Computed values

Compound, Case, Theory, Remark, Thermodynamic energy threshold E_thr at 0 K [eV]
the gas-phase dissociative electron attachment e⁻ + CF3NF2 → NF2CF2⁻ (rearranged) + F, parent molecule: pentafluoromethylamine, PBE0-D3(BJ)//ωB97X-D3(BJ), not checked against measurements, 0.13
gas-phase electron-impact dissociative ionization Rh(CO)(NO) + e⁻ → NO⁺ + Rh(CO) + 2e⁻, -, ωB97M-V//ωB97X-D3(BJ), "not checked against measurements; unsure, as CCSD(T) disagrees", 11.11
gas-phase dissociative electron attachment e⁻ + TaCl4(SMe) → TaCl4⁻ + SMe, -, B2GP-PLYP-D3(BJ)//ωB97X-D3(BJ), not checked against measurements; a ground state's spin is unsure, 1.19
gas-phase dissociative electron attachment e⁻ + Ta(O)H(OiPr)2 → Ta(O)H(OiPr) + OiPr⁻, -, B2GP-PLYP-D3(BJ)//ωB97X-D3(BJ), not checked against measurements, 3.81
electron-induced loss of a singly charged oxygen cation from gas-phase ZrOI2 leaving neutral ZrI2 and 2 free electrons, -, ωB97M-V//ωB97X-D3(BJ), not checked against measurements, 21.36
the gas-phase dissociative electron attachment e⁻ + CFBr2 → CBr2 + F⁻, -, PBE0-D3(BJ)//ωB97X-D3(BJ), not checked against measurements, 1.15
gas-phase ion-pair dissociation e⁻ + SbCl2I → SbCl2⁺ + I⁻ + e⁻, -, CCSD(T)//ωB97X-D3(BJ), not checked against measurements, 7.44
gas-phase ion-pair dissociation e⁻ + SiH2(OH) → SiH(OH)⁺ + H⁻ + e⁻, -, B2GP-PLYP-D3(BJ)//ωB97X-D3(BJ), not checked against measurements, 10.45